{"formula": "GeSi12C3", "sg": "P1", "case": "neutral Si vacancy (site 9 of 12), 32-atom cell, from the pure elements", "xc": "r2SCAN+SOC", "remark": "doubtful: it includes the strain energy of another functional's geometry", "formation energy [eV]": 0.97}
{"formula": "GeS2", "sg": "Fdd2", "case": "substitutional silicon impurity at the germanium site (Si_Ge) (site 1 of 2), 1-in-12 replacement", "xc": "r2SCAN+D3(BJ)", "remark": "doubtful: it includes the strain energy of another functional's geometry", "substitution energy [eV]": -1.01}